First-principles data

[r²SCAN+rVV10] Na2FeSe2 (Ibam): V/N = 22.6 Å3/atom
[r²SCAN] VZrSe2 (P21/m): bulk modulus B0 = 94 GPa